DFT results

| compound | space group | case | theory | remark | result |
|---|---|---|---|---|---|
| Cu2Ag2TiTe4 | C2 | - | optB88-vdW | doubtful | hole eff. mass (directional harmonic avg.) 0.647 m_e |
| YCu4P2 | P4_2/mnm | - | HSE | - | computed band gap 0.00 eV |
| Ru2NiAl3(110) surface | P4/mmm | 4.2 Å film | HSE | - | average DOS within approximately ±0.2 eV of the Fermi level 0.554 states/eV per atom |
| Mg4PdBi | C2/c | neutral Mg vacancy defect (Vac_Mg) (4-fold site), 24-atom cell | r²SCAN | doubtful: the result may have an error that comes from the set-up or the analysis | average displacement of first-nearest-neighbor atoms away from the defect site 0.049 Å |